Q: What does r²SCAN give for the (110) surface plane of half-Heusler PtGdSb (PtGdSb-terminated, with PtGdSb beneath)?
A: The direction-averaged surface stress (tensile positive) is 1.3 N/m.

Q: What does r²SCAN give for the (010) surface plane of RuSnTe in P2₁/c, monoclinic (Sn-terminated, with Te beneath)?
A: The direction-averaged surface stress (tensile positive) is 0.3 N/m.

Task: estimate the r²SCAN result for the (001) surface plane of Ga₂PdMg₂ in C2/m, monoclinic (MgGa-terminated, with MgPd beneath).
Answer: direction-averaged surface stress (tensile positive) 0.3 N/m

Q: What does r²SCAN give for the (0001) surface plane of CuSmSi in P6₃/mmc, hexagonal (terminated by half a plane of Sm, with CuSi beneath)?
A: The direction-averaged surface stress (tensile positive) is 0.2 N/m.

Q: What does r²SCAN give for the (0001) surface of Zr5AlSb3 in P63/mcm (ending in half a plane of Zr2Al over Zr3Sb3)?
A: The direction-averaged surface stress (tensile positive) is 2.1 N/m.

Task: estimate the r²SCAN result for the (010) surface plane of TiAg₂SrS₄ in I222, orthorhombic (terminated by 2 S, with SrAg₂Ti beneath).
Answer: direction-averaged surface stress (tensile positive) 1.0 N/m

Task: estimate the r²SCAN result for the (001) surface plane of IrErGe₂ in Immm, orthorhombic (terminated by half a plane of Er, with 2 Ge beneath).
Answer: direction-averaged surface stress (tensile positive) -0.9 N/m

Task: estimate the r²SCAN result for the (001) surface plane of europium disilicide in I4₁/amd, tetragonal (terminated by half a plane of Si, with half a plane of Si and Eu beneath).
Answer: direction-averaged surface stress (tensile positive) 2.5 N/m

Task: estimate the r²SCAN result for the (001) surface plane of Sc₄PSe₂S in P2/m, monoclinic (terminated by half a plane of Se, with 2 Sc beneath).
Answer: direction-averaged surface stress (tensile positive) 1.1 N/m

Q: What does r2SCAN+rVV10 give for the (001) surface plane of Ba₂GeTe₂Se₂ in P2₁/m, monoclinic (Ba-terminated, with Te beneath)?
A: The direction-averaged surface stress (tensile positive) is 0.2 N/m.

Q: What does r2SCAN+rVV10 give for the (001) surface of BaBi2 in P21/m (ending in Bi over Ba)?
A: The direction-averaged surface stress (tensile positive) is -0.7 N/m.

Q: What does r²SCAN give for the (100) surface of La3AlCrS7 in P21 (ending in La over LaS2)?
A: The direction-averaged surface stress (tensile positive) is -0.1 N/m.

Task: estimate the r²SCAN result for the (101) surface of Hf2Hg in I4/mmm (ending in Hf over Hg).
Answer: direction-averaged surface stress (tensile positive) 3.5 N/m

Q: What does r²SCAN give for the (11̄0) surface plane of In₃Eu₈ in P1̄, triclinic (Eu-terminated, with Eu₃In₂ beneath)?
A: The direction-averaged surface stress (tensile positive) is 0.1 N/m.

Q: What does r²SCAN give for the (110) surface plane of PtSn4-type Sn₄Ir (Sn-terminated, with Sn and Ir beneath)?
A: The direction-averaged surface stress (tensile positive) is -0.1 N/m.

Task: estimate the r2SCAN+rVV10 result for the (100) surface plane of Sn₃HgSbP in P2₁/m, monoclinic (Hg-terminated, with Sn and SnSb beneath).
Answer: direction-averaged surface stress (tensile positive) -0.1 N/m